At the hybrid DFT (HSE06) level, Ba6ZrS8 in Fm-3m shows a calculated widest gap near the Fermi level of 3.163 eV and a calculated gap between filled and empty levels of 3.163 eV.